Calculated properties

Compound & Symmetry & Functional & Result \\
\hline
TaN2 & Immm & r2SCAN meta-GGA & magnetic moment 0.00 μ_B/atom \\
rhombohedral HfAl₂S₅ & R3m & r2SCAN+rVV10 & ρ_calc 3.93 g cm⁻³; E_hull (compound itself excluded from the hull) 24 meV atom⁻¹; atomisation energy per atom 5.14 eV/atom \\
KSbF6 & Fm-3m & a learned potential, harmonic, on a structure that the potential relaxed and DFT didn't & MLIP-predicted lowest ω_opt(Γ) (< 0 if imaginary) -19 cm-1; maximum phonon frequency at Γ from a machine-learned interatomic potential (no NAC) 674 cm-1; lowest cell-doubling zone-boundary phonon frequency (MLIP, imaginary modes shown as negative) -17 cm-1; wavenumber of the largest imaginary mode from a machine-learned force field (written as negative, 0 if absent) -19 cm-1; upper limit of the phonon spectrum predicted by an ML potential 710 cm-1 \\
monoclinic NiCo₃Fe₄ & P2/m & PBEsol+DMFT at 600 K with a fixed double counting, paramagnetic & DMFT gap in the paramagnetic phase 0.0 eV; largest unscreened (instantaneous) local moment along one axis within DMFT 2.68 Bohr magnetons; largest PM-state long-lived site magnetic moment along one axis calculated with DMFT 2.41 Bohr magnetons \\